We ran r²SCAN on Si at the Zn position (Si_{Zn}) in ordered ZnSe0.25S0.75 (P-43m) (chemically ordered alloy) and found that its d_min(Si–S), q = +2 is 2.17 Å and its Si off-site displacement, q = +2 is 0.03 Å.

We ran HSE on Si at the S position (Si_{S}) in 1T-hafnium(IV) sulfide (remark: this charge state isn't settled) and found that its d_min(Si–S), q = +4 is 2.14 Å, its Si off-site displacement, q = +4 is 1.97 Å, its d_min(Si–S), q = +3 is 2.18 Å, its Si off-site displacement, q = +3 is 1.94 Å, its d_min(Si–S), q = +2 is 2.24 Å and its Si off-site displacement, q = +2 is 1.62 Å.